Simulation summary

## an isolated pair of neutral Se and Au atoms, lowest electronic state found, head-on collision, by centre-of-mass energy
scalar-relativistic LDA results
remark: not checked against measurements
minimum approach distance at an energy of 1 eV: 1.779 Å
minimum approach distance at an energy of 3 eV: 1.717 Å
minimum approach distance at an energy of 10 eV: 1.584 Å
minimum approach distance at an energy of 30 eV: 1.399 Å
minimum approach distance at an energy of 100 eV: 1.158 Å
minimum approach distance at an energy of 300 eV: 0.931 Å

## free pair of neutral rhodium and lutetium atoms, lowest electronic state found, head-on collision, by centre-of-mass energy
scalar-relativistic MP2 results
remark: not checked against measurements; less sure, as one determinant describes the pair poorly
minimum approach distance at an energy of 30 eV: 1.353 Å
minimum approach distance at an energy of 100 eV: 1.138 Å
minimum approach distance at an energy of 300 eV: 0.931 Å

## an isolated pair of neutral C and Br atoms, lowest electronic state found, head-on collision, by centre-of-mass energy
scalar-relativistic r2SCAN results
remark: not checked against measurements
minimum approach distance at an energy of 1000 eV: 0.3807 Å
minimum approach distance at an energy of 3000 eV: 0.2336 Å

## free pair of neutral silicon and lanthanum atoms, lowest electronic state found, head-on collision, by centre-of-mass energy
scalar-relativistic r2SCAN results
remark: not checked against measurements; r2SCAN's free La atom has a configuration that isn't the lowest in CCSD(T)
minimum approach distance at an energy of 1 eV: 1.881 Å
minimum approach distance at an energy of 3 eV: 1.800 Å
minimum approach distance at an energy of 10 eV: 1.626 Å
minimum approach distance at an energy of 30 eV: 1.400 Å
minimum approach distance at an energy of 100 eV: 1.105 Å

## free pair of neutral sodium and silver atoms, lowest electronic state found, head-on collision, by centre-of-mass energy
scalar-relativistic PBE0 results
remark: not checked against measurements
minimum approach distance at an energy of 1000 eV: 0.502 Å
minimum approach distance at an energy of 3000 eV: 0.3322 Å

## an isolated pair of neutral Ni and Kr atoms, lowest electronic state found, head-on collision, by centre-of-mass energy
scalar-relativistic ωB97M-V results
remark: not checked against measurements
minimum approach distance at an energy of 1000 eV: 0.582 Å
minimum approach distance at an energy of 3000 eV: 0.4042 Å

## an isolated pair of neutral Tc and I atoms, lowest electronic state found, head-on collision, by centre-of-mass energy
scalar-relativistic MP2 results
remark: not checked against measurements
minimum approach distance at an energy of 1 eV: 1.982 Å
minimum approach distance at an energy of 3 eV: 1.901 Å
minimum approach distance at an energy of 10 eV: 1.736 Å
minimum approach distance at an energy of 30 eV: 1.515 Å
minimum approach distance at an energy of 100 eV: 1.236 Å
minimum approach distance at an energy of 300 eV: 0.973 Å

## free pair of neutral fluorine and manganese atoms, lowest electronic state found, head-on collision, by centre-of-mass energy
scalar-relativistic r2SCAN results
remark: not checked against measurements
minimum approach distance at an energy of 1 eV: 1.323 Å
minimum approach distance at an energy of 3 eV: 1.275 Å
minimum approach distance at an energy of 10 eV: 1.165 Å
minimum approach distance at an energy of 30 eV: 0.996 Å
minimum approach distance at an energy of 100 eV: 0.754 Å
minimum approach distance at an energy of 300 eV: 0.564 Å

## free pair of neutral sodium and gold atoms, lowest electronic state found, head-on collision, by centre-of-mass energy
scalar-relativistic MP2 results
remark: not checked against measurements
minimum approach distance at an energy of 1 eV: 1.822 Å
minimum approach distance at an energy of 3 eV: 1.718 Å
minimum approach distance at an energy of 10 eV: 1.520 Å
minimum approach distance at an energy of 100 eV: 1.016 Å
minimum approach distance at an energy of 300 eV: 0.772 Å
minimum approach distance at an energy of 1000 eV: 0.544 Å

## free pair of neutral technetium and mercury atoms, lowest electronic state found, head-on collision, by centre-of-mass energy
scalar-relativistic MP2 results
remark: not checked against measurements
minimum approach distance at an energy of 1 eV: 2.311 Å
minimum approach distance at an energy of 3 eV: 2.103 Å
minimum approach distance at an energy of 10 eV: 1.829 Å
minimum approach distance at an energy of 30 eV: 1.538 Å
minimum approach distance at an energy of 100 eV: 1.233 Å

## free pair of neutral sodium and zinc atoms, lowest electronic state found, head-on collision, by centre-of-mass energy
scalar-relativistic CCSD(T) results
remark: not checked against measurements
minimum approach distance at an energy of 1 eV: 2.197 Å
minimum approach distance at an energy of 3 eV: 1.836 Å
minimum approach distance at an energy of 10 eV: 1.430 Å
minimum approach distance at an energy of 30 eV: 1.132 Å
minimum approach distance at an energy of 100 eV: 0.873 Å
minimum approach distance at an energy of 300 eV: 0.647 Å

## free pair of neutral argon and gallium atoms, lowest electronic state found, head-on collision, by centre-of-mass energy
scalar-relativistic ωB97M-V results
remark: not checked against measurements
minimum approach distance at an energy of 1 eV: 2.263 Å
minimum approach distance at an energy of 3 eV: 1.929 Å
minimum approach distance at an energy of 10 eV: 1.580 Å
minimum approach distance at an energy of 30 eV: 1.288 Å
minimum approach distance at an energy of 100 eV: 0.978 Å
minimum approach distance at an energy of 300 eV: 0.723 Å

## free pair of neutral sulfur and lead atoms, lowest electronic state found, head-on collision, by centre-of-mass energy
scalar-relativistic MP2 results
remark: not checked against measurements
minimum approach distance at an energy of 300 eV: 0.855 Å
minimum approach distance at an energy of 1000 eV: 0.614 Å
minimum approach distance at an energy of 3000 eV: 0.4281 Å

## free pair of neutral carbon and argon atoms, lowest electronic state found, head-on collision, by centre-of-mass energy
scalar-relativistic Hartree-Fock results
remark: not checked against measurements
minimum approach distance at an energy of 1000 eV: 0.3141 Å
minimum approach distance at an energy of 3000 eV: 0.1841 Å

## free pair of neutral chlorine and lanthanum atoms, lowest electronic state found, head-on collision, by centre-of-mass energy
scalar-relativistic CCSD(T) results
remark: not checked against measurements
minimum approach distance at an energy of 1 eV: 1.866 Å
minimum approach distance at an energy of 3 eV: 1.803 Å
minimum approach distance at an energy of 10 eV: 1.653 Å
minimum approach distance at an energy of 30 eV: 1.436 Å
minimum approach distance at an energy of 100 eV: 1.142 Å
minimum approach distance at an energy of 300 eV: 0.854 Å

## free pair of neutral manganese and tungsten atoms, lowest electronic state found, head-on collision, by centre-of-mass energy
scalar-relativistic ωB97M-V results
remark: not checked against measurements; lacks spin-orbit coupling, which matters here
minimum approach distance at an energy of 1 eV: 1.786 Å
minimum approach distance at an energy of 3 eV: 1.634 Å
minimum approach distance at an energy of 10 eV: 1.436 Å
minimum approach distance at an energy of 30 eV: 1.253 Å
minimum approach distance at an energy of 100 eV: 1.038 Å

## free pair of neutral molybdenum and barium atoms, lowest electronic state found, head-on collision, by centre-of-mass energy
scalar-relativistic Hartree-Fock results
remark: not checked against measurements
minimum approach distance at an energy of 3 eV: 2.366 Å
minimum approach distance at an energy of 10 eV: 1.881 Å
minimum approach distance at an energy of 30 eV: 1.567 Å
minimum approach distance at an energy of 100 eV: 1.260 Å
minimum approach distance at an energy of 300 eV: 0.985 Å
minimum approach distance at an energy of 1000 eV: 0.716 Å

## free pair of neutral aluminum and titanium atoms, lowest electronic state found, head-on collision, by centre-of-mass energy
scalar-relativistic Hartree-Fock results
remark: not checked against measurements
minimum approach distance at an energy of 1 eV: 2.151 Å
minimum approach distance at an energy of 3 eV: 1.892 Å
minimum approach distance at an energy of 10 eV: 1.547 Å
minimum approach distance at an energy of 30 eV: 1.225 Å
minimum approach distance at an energy of 100 eV: 0.927 Å
minimum approach distance at an energy of 300 eV: 0.653 Å

## free pair of neutral copper and molybdenum atoms, lowest electronic state found, head-on collision, by centre-of-mass energy
scalar-relativistic CCSD(T) results
remark: not checked against measurements
minimum approach distance at an energy of 1 eV: 1.871 Å
minimum approach distance at an energy of 300 eV: 0.812 Å
minimum approach distance at an energy of 1000 eV: 0.605 Å
minimum approach distance at an energy of 3000 eV: 0.4284 Å

## an isolated pair of neutral I and W atoms, lowest electronic state found, head-on collision, by centre-of-mass energy
scalar-relativistic LDA results
remark: not checked against measurements; lacks spin-orbit coupling, which matters here
minimum approach distance at an energy of 1 eV: 1.981 Å
minimum approach distance at an energy of 3 eV: 1.909 Å
minimum approach distance at an energy of 10 eV: 1.754 Å
minimum approach distance at an energy of 30 eV: 1.544 Å
minimum approach distance at an energy of 100 eV: 1.263 Å

## free pair of neutral oxygen and technetium atoms, lowest electronic state found, head-on collision, by centre-of-mass energy
scalar-relativistic Hartree-Fock results
remark: not checked against measurements
minimum approach distance at an energy of 1 eV: 1.449 Å
minimum approach distance at an energy of 3 eV: 1.384 Å
minimum approach distance at an energy of 10 eV: 1.218 Å
minimum approach distance at an energy of 30 eV: 1.035 Å
minimum approach distance at an energy of 100 eV: 0.826 Å
minimum approach distance at an energy of 300 eV: 0.644 Å

## free pair of neutral manganese atoms, lowest electronic state found, head-on collision, by centre-of-mass energy
scalar-relativistic r2SCAN results
remark: not checked against measurements
minimum approach distance at an energy of 1 eV: 1.943 Å
minimum approach distance at an energy of 3 eV: 1.535 Å
minimum approach distance at an energy of 10 eV: 1.271 Å
minimum approach distance at an energy of 30 eV: 1.095 Å
minimum approach distance at an energy of 100 eV: 0.885 Å
minimum approach distance at an energy of 300 eV: 0.691 Å

## an isolated pair of neutral Sc and Os atoms, lowest electronic state found, head-on collision, by centre-of-mass energy
scalar-relativistic CCSD(T) results
remark: not checked against measurements; lacks spin-orbit coupling, which matters here
minimum approach distance at an energy of 1 eV: 1.610 Å
minimum approach distance at an energy of 3 eV: 1.551 Å
minimum approach distance at an energy of 10 eV: 1.433 Å
minimum approach distance at an energy of 30 eV: 1.272 Å
minimum approach distance at an energy of 100 eV: 1.052 Å

## an isolated pair of neutral Mg and Kr atoms, lowest electronic state found, head-on collision, by centre-of-mass energy
scalar-relativistic r2SCAN results
remark: not checked against measurements
minimum approach distance at an energy of 1000 eV: 0.4824 Å
minimum approach distance at an energy of 3000 eV: 0.3153 Å